Simulation summary

Crystal & Symmetry & Case & Theory & Remark & Result \\
\hline
bare rutile TiO2(110) & - & surface Ti atom (bonded to 5 O, and to N of the adsorbate; 1.1 Å below the adsorbate-free surface's top heavy atom) beside the adsorbed product of the step Hf(NMe2)4 → Hf(NMe2)3* + NMe2*, coverage 0.87 per nm² & r2SCAN on r2SCAN+rVV10 geometries & the product may have lower forms; less sure, as electrons probably drifted into a level that the hole pulls down & Bader charge on core-ionised Ti, counting the hole's positive charge 2.04 e \\
zincblende gallium(III) arsenide & F$\bar{4}$3m, #216 & phosphorus interstitial & DD-RSH-CAM & a lower state may be missing; this method missed its lab check & highest stable defect charge state 1 e; lower end of the stable charge-state range -1 e \\
amorphous SiO$_2$ with a methylated surface, used as a model of SiOCH, having 2.8 Si-CH$_3$ and 1.4 OH per square nanometer & - & butylsilane adsorbed, surface cell area 1.45 nm² & r2SCAN+rVV10 & not checked against measurements; one patch of a glass that a learned potential made; the slab may have a lower form & E$_{ads}$ of the molecule (negative = bound) -0.60 eV \\
underdense amorphous InGaZnO$_4$ of density 5.53 g/cm³ & - & Zn atom (neighbours O at 1.88, 1.88, 1.95 and 2.03 Å; nearest metal In at 2.96 Å; 3.88 Å from the defect) at interstitial H (charge +1; as a hydroxyl; nearest metals Zn at 2.4 Å, In at 2.6 Å, In at 2.7 Å, Ga at 2.9 Å and In at 3.4 Å) & HSE06 ΔSCF on r2SCAN geometries & not checked against measurements; a learned potential made the glass; includes a lasting rearrangement of the glass; without the cell's charged background, about 0.2 eV higher per unit of positive charge & Zn 2p XPS binding energy shift vs. the mean over Zn atoms in the defect-free film -0.26 eV \\
gaseous SiF2Cl & - & name: chlorodifluorosilyl radical & r2SCAN-D4//ωB97X-D3(BJ) & not checked against measurements & vertical ionization energy 10.07 eV; vertical electron affinity EA_v 1.49 eV; anion VDE 3.22 eV \\
amorphous In-Ga-Zn-O (In:Ga:Zn = 1:1:2) & - & O atom (bonded to 1 In and 3 Zn; 3.13 Å from the defect) at an O vacancy holding one H (charge +1; as H on metal; the missing O was bonded to 1 In, 1 Ga and 2 Zn; nearest metals Zn at 1.9 Å, Zn at 1.9 Å, In at 2.3 Å, Ga at 2.9 Å and Ga at 3.6 Å) & DFT (r2SCAN) & not checked against measurements; a learned potential made the glass; without the cell's charged background, about 0.2 eV higher per unit of positive charge; with the core hole its sign may differ & initial-state oxygen 1s core-electron binding energy minus its mean value in the film without defects 0.38 eV; initial-state O 1s core-level shift (CLS) from the same atom's binding energy in the pristine structure 0.00 eV \\
the aqueous cleavage of the Si-O bond of Si(OH)2F-OSiH3 (a cluster model of SiO2) by OH⁻ with N(CH3)4⁺ & - & 3 further explicit waters, etchant at 1 mol/L, its parts already together, associative path & ωB97M-V/SMD//B3LYP-D4 & this method missed its lab check & ΔG$_{RC}$ relative to isolated reactants (T = 25 °C) -31.2 kJ/mol; free energy of activation from the separated reactants to the first transition state at 25 °C (Si–O bond formation with 2 hydrogen transfers) 22.3 kJ/mol; ΔG(INT) vs. separated reactants (adduct, 25 °C) -32.0 kJ/mol; Gibbs energy at 25 °C of the second transition state, where the silicon–oxygen bond breaks, referenced to infinitely separated reactants 8.6 kJ/mol; Gibbs free energy of the product complex relative to the separated reactants at 25 °C -32.3 kJ/mol \\
amorphous SiOCN (hydrogen content 11 at.%, cell composition Si$_{40}$O$_{40}$N$_{18}$C$_{10}$H$_{14}$) & - & one NO molecule, at one cell's bottleneck, in a ring of 9 Si, 2 C, 4 N and 3 O atoms, centred 1.96 Å from the nearest atom of the undisturbed glass, closest contact N to H 2.33 Å & PBE0-D3(BJ) on r2SCAN+rVV10 geometries & not checked against measurements; the glass is a bond-switching model; the search can miss sites where the gas takes an electron or reacts & percolation barrier for permeation through the glass, measured from the free gas 0.82 eV; diffusion barrier (highest point on the lowest-barrier path through the glass, relative to the lowest-energy site) 1.16 eV \\